Simulation summary

cubic Sr2TiRuO6 (strontium titanium ruthenium oxide) in Fm-3m, No. 225 was studied in PBEsol, where its spin polarization around the Fermi energy equals -47.16 % and its largest local spin magnetic moment μ_spin equals 1.143 Bohr magnetons.
The (1 0 0) face of monoclinic Mn-Au-Ag compound MnAu6Ag2 in C2/m, No. 12 (d_slab = 8.6 Å) was studied in PET-OMat-S (machine-learned potential), where its surface energy σ equals 0.90 J m-2.
Within LDA, a neutral O vacancy in LiBaOH in P4/nmm (32-atom cell) (remark: doubtful) is found to have a net μ_spin per cell of 0.148 Bohr magnetons and a largest local spin magnetic moment μ_spin of 0.006 Bohr magnetons.
Within PBEsol, the (0001) face of rhombohedral MgFe6Ge4 (magnesium iron germanide) in R-3m, No. 166 (d_slab = 13.0 Å) is found to have a surface energy σ of 1.59 J m-2.